Computed values

We ran PBEsol on a nanosheet of PdSeO₃ (+1.5% equibiaxial in-plane strain) and found that its average nearest-neighbor distance ⟨d_NN⟩ is 1.788 Å, its vertical height h between the lowest and highest atoms is 3.883 Å, its minimum first-shell coordination distance d_min of Pd is 2.011 Å and its distance from Pd to its farthest first-shell neighbor is 2.011 Å.

We ran LDA on Li₂ScTa (Pmm2) (remark: doubtful: the average over energy may be far from the value at the Fermi level itself, and can even change the other way) and found that its DOS within ~0.2 eV of E_F is 0.745 states/eV per atom.